Calculated properties

DFT-r2SCAN gives the Fe17Ni12(110) surface (I-43m) a work function of 4.36 eV.
DFT-r2SCAN predicts that the Zr5BN4(101) surface (C2/m) has a work function of 2.63 eV.
DFT-r2SCAN predicts that the Ru2VGa(110) surface (Fm-3m) has a work function of 4.66 eV.
DFT-r2SCAN predicts that the Y2In(102) surface (Pnma) has a work function of 2.90 eV.
DFT-r2SCAN gives the (210) surface of Zr3Al2N (P4132) a work function of 3.61 eV.
DFT-r2SCAN predicts that the (201) surface of Ca2SnGe2 (P4/mbm) has a work function of 3.60 eV.
r2SCAN+rVV10 predicts that the Ta2Te3(20-1) surface (C2/m) has a work function of 4.82 eV.
DFT-r2SCAN predicts that the (21-30) surface of U2Al (P6/mmm) has a work function of 3.52 eV.
DFT-r2SCAN gives the Ti2Zn2In(130) surface (Cmmm) a work function of 4.41 eV.
DFT-r2SCAN gives the 3R-CuFeO2(01-12) surface a work function of 4.80 eV.
DFT-PBEsol predicts that the (01-18) surface of HfZr3N4 (R-3m) has a work function of 2.35 eV.
DFT-r2SCAN gives the FeNi2(114) surface (I41/amd) a work function of 4.69 eV.
DFT-r2SCAN gives the (0001) surface of LiTi3Rh4 (R-3m) a work function of 3.53 eV.
DFT-r2SCAN gives the Y2Ta3Ge4(100) surface (P21/c) a work function of 4.18 eV.
DFT-r2SCAN predicts that the TiNb4C4(310) surface (I4/m) has a work function of 3.72 eV.
DFT-PBEsol gives the Zr2TiN3(010) surface (Immm) a work function of 2.54 eV.
r2SCAN+rVV10 gives the (011) surface of Sr2MgCu2 (Immm) a work function of 2.44 eV.
r2SCAN+rVV10 predicts that the LaPd2Sb2(103) surface (P4/nmm) has a work function of 4.19 eV.
DFT-r2SCAN gives the Li4MgHg(011) surface (P21/m) a work function of 2.89 eV.
DFT-r2SCAN gives the MnP-type NiSi(111) surface (Pnma) (ISPIN = 1) a work function of 4.73 eV. As measured, NiSi (Pnma) has a work function of 4.84 eV.
DFT-r2SCAN gives the In3VO6(111) surface (Ia-3) a work function of 4.29 eV.
DFT-r2SCAN gives the La3Ac(100) surface (I4/mmm) a work function of 2.67 eV.
DFT-r2SCAN predicts that the TaSi(111) surface (Cmcm) has a work function of 4.46 eV.
r2SCAN+rVV10 gives the In3SbSe2(112) surface (I4/mmm) a work function of 4.28 eV.